Co₅Pt₂Cu in P3m1 / EAM (force field) / elastic stiffness constant C44 51.82 GPa / ν (Hill average) 0.374 / longitudinal wave velocity of the polycrystalline aggregate 4.455 km s⁻¹ / transverse sound velocity vt of the polycrystalline aggregate 1.999 km s⁻¹ / Debye temperature from elastic constants 293.0 K